compound; space group; system; theory; remark; surface energy [J/m²]; experiment
NbTiB₂(010) slab; Amm2, #38; 8.2 Å thick film; PBEsol; -; 3.83; -
Nb₃Zr(100) slab; Cmmm, #65; 11.5 Å thick film; PET-OMAD-S (machine-learned potential); -; 2.09; -
Ti₂CN(112̄0) slab; R3̄m, #166; 6.0 Å thick film; r2SCAN; -; 3.39; -
CoB; Pnma; (100) surface, 7.6 Å film; PBEsol; -; 3.51; -
TiZrC₂(112̄0) slab; R3̄m, #166; 6.4 Å thick film; PET-OMAD-S (machine-learned potential); -; 3.37; -
NbYO₄(001) slab; P2/c, #13; 10.5 Å thick film; SevenNet-l3i5 (machine-learned potential); -; 0.80; -
PdCo₃(100) slab; Imm2, #44; 5.1 Å thick film; PBEsol; -; 2.49; -
TaCs₂Cl₆(111) slab; Fm3̄m, #225; 18.4 Å thick film; PBE; -; 0.06; -
InScYN₃(010) slab; Imm2, #44; 4.7 Å thick film; MACE-MPA-0 (machine-learned potential); -; 0.91; -
In2GaAs3; I-4m2; (100) surface, 6.3 Å film; PET-OMat-S (machine-learned potential); -; 0.50; -
CdMgTe₂(112̄0) slab; P3m1, #156; 4.6 Å thick film; PBEsol; -; 0.27; -
Ga-I(010) slab; -; 19.1 Å thick film; r²SCAN+D3(BJ); doubtful: it includes the strain energy of another functional's geometry; 1.36; Ga (Cmce): mean surface energy 0.77 J/m² (293 K)
NiCo₂Fe₃(100) slab; Cmmm, #65; 7.6 Å thick film; PBEsol; -; 2.63; -
Ruddlesden–Popper TiLaKO₄(100) slab; -; 7.6 Å thick film; MACE-MPA-0+D3(BJ) (machine-learned potential); -; 1.06; -
AsP(112̄0) slab; R3m, #160; 9.1 Å thick film; PBEsol; -; 0.62; -
CSi₂(100) slab; Imm2, #44; 9.7 Å thick film; non-SCC DFTB (tight binding); -; 1.62; -
Cd₃F₂Br₄(100) slab; I4/mmm, #139; 4.0 Å thick film; PBEsol; -; 0.20; -
MoW₂Si₆(001) slab; C222, #21; 19.8 Å thick film; vdW-DF-C09; doubtful: it includes the strain energy of another functional's geometry; 2.51; -
CsCl-type MnNi(110) slab; -; 16.3 Å thick film; PBEsol; -; 2.04; -
NiCuAl; Cm; (010) surface, 5.5 Å film; EAM (force field); -; 1.56; -
Rh₂WTi(110) slab; P4/mmm, #123; 7.9 Å thick film; rev-vdW-DF2; doubtful: it includes the strain energy of another functional's geometry; 2.80; -
NbHfC₂(112̄0) slab; P6̄m2, #187; 4.8 Å thick film; PET-MAD-S 1.6 (machine-learned potential); -; 3.59; -
InGa4As5; I-4; (100) surface, 18.2 Å film; LDA; doubtful: it includes the strain energy of another functional's geometry; 1.08; -
MoWO₄(010) slab; Cmmm, #65; 3.5 Å thick film; PBE; -; 1.20; -